First-principles data

[Stillinger-Weber (force field)] Zn4TeSSe2 in Pm, no. 6, Pm ordering, 62% unlike pairs: volume = 23.6 A^3/atom
[PET-OMat-S (machine-learned potential)] AgCu8 in I4/mmm, no. 139: minimum optical phonon frequency ω_min at the Γ point (imaginary modes negative) = 55.92 1/cm